Calculated properties

crystal, symmetry, functional, λ
Zr3NbC4, R-3m, linear response in r2SCAN, 0.61